InSbSe2Te, sheet, 2L, parallel, top-layer Te over bottom-layer In
functional: PBE+D3(BJ)
remark: doubtful
electron affinity: 5.60 eV

HfTiSi2 in Pmc21, orthorhombic, superlattice with a 3 + 3 repeat
functional: r2SCAN
mean nearest-neighbour (NN) distance of hafnium for a coordination number of 7: 2.712 Å

Na6ZnAl2 in C2/m
functional: PBE
average volume per atom: 28.1 A^3/atom

MgZnSe2 in Pmc21, orthorhombic, superlattice with a 1 + 1 repeat
functional: BLYP+D3
average volume per atom: 24.8 A^3/atom

ZrSeTe, sheet, bilayer, one layer rotated by 180°, Se directly above Zr
functional: LDA
DOS near EF (about ±0.2 eV): 0.275 states/eV per atom

calcium magnesium silicide in Pnma, orthorhombic
functional: LDA
remark: doubtful: it includes the strain energy of another functional's geometry
formation energy from the elements: -0.49 eV/atom

wurtzite AlN in P63mc
functional: GLLB-SC
calculated energy gap: 6.29 eV
expt.: band gap 6.02 eV (298 K, direct)

Ge2STe in Cm, monoclinic
functional: PBEsol
conduction-band effective mass: 0.17 m₀

MoWGe2Si2 in Cmmm, 1 + 1 superlattice
functional: PET-OMat-S (machine-learned potential)
shear modulus (VRH average): 138.6 GPa
Hill-averaged Young's modulus: 331.8 GPa
highest Γ-point phonon frequency of the simulation cell: 373.9 cm^-1
polycrystalline Poisson's ratio ν (Hill average): 0.197
vL (polycrystal): 6.319 km/s
polycrystalline transverse sound velocity: 3.881 km/s

zirconium disulfide, sheet, bilayer, parallel stacking, S above subsurface S
functional: LDA
electron affinity: 5.61 eV

Li2MgGeO4 in C2/m
functional: PBE
remark: doubtful: it includes the strain energy of another functional's geometry
formation energy from the elements: -2.09 eV/atom

PtPdSiGe in Pmc21, orthorhombic, superlattice with a 1 + 1 repeat
functional: PET-OMAD-S (machine-learned potential)
shear modulus (VRH average): 52.90 GPa
Hill-averaged Young's modulus: 142.7 GPa
highest Γ-point phonon frequency of the simulation cell: 353.6 cm^-1

Mg2Zn2S2SeTe in Pm, monoclinic, superlattice with a 1 + 1 repeat
functional: PET-MAD-S 1.6 (machine-learned potential)
formation energy from the elements: -1.12 eV/atom

rutile niobium dioxide
functional: PBEsol
calculated density: 5.941 g cm⁻³
mean nearest-neighbor separation: 2.011 Å
unit cell dimension a: 4.920 Å
c-axis lattice parameter: 2.885 Å
mean nearest-neighbour (NN) distance of niobium for a coordination number of 6: 2.042 Å
expt.: density 5.9 g/cm³ (rutile type), a = 4.84 Å (rutile)

InGaS2, sheet, two layers, parallel, S over S
functional: PBE+rVV10L
calculated energy gap: 1.52 eV

Bi2Te2Se, sheet, 2L, parallel, top-layer Te over bottom-layer Bi
functional: PET-MAD-S 1.6+D3(BJ) (machine-learned potential)
interlayer binding energy of the bilayer: 0.309 J/m2